Calculated properties

With HSE06 hybrid DFT, we obtain for BaMn2NAs (space group I4mm) (remark: doubtful: it relaxed to a cell whose proportions differ from the given one's by over 8%) a volume per atom of 21.9 A^3/atom.
With PET-MAD-S 1.6 (machine-learned potential), we obtain for α-ThSi2-type LaGe2 (space group I41/amd) (+0.5% uniaxial strain along [001]) a volume per atom of 23.6 A^3/atom.
With mBEEF, we obtain for MgCu₂SiOTe₃ (space group Cm, No. 8) (remark: doubtful: it includes the strain energy of another functional's geometry) an E_form of -0.64 eV/atom.
With optB88-vdW, we obtain for NbZn (space group P2₁/m, No. 11) a DOS within ~0.2 eV of E_F of 0.648 states/eV per atom.
With r2SCAN meta-GGA, we obtain for ScCo₂Ag (space group P4/mmm, No. 123) a volume per atom of 14.7 A^3/atom.
Calculations on NaCdP (space group P6₃/mmc, No. 194) with PET-OMat-S (machine-learned potential) yield a volume per atom of 23.9 A^3/atom.
With r2SCAN meta-GGA, we obtain for Rb₂Na₂Mg₃ZnAs₄ (space group Fmm2, No. 42) a CBM effective mass of 0.15 m_e.
With AM05, we obtain for zinc blende beryllium selenide (space group F4̄3m, No. 216) (under biaxial strain of +2.4% in the (111) plane) a ΔE vs. the undeformed cell of 10.79 meV/atom and a mean biaxial stress (tension positive) of 4.068 GPa.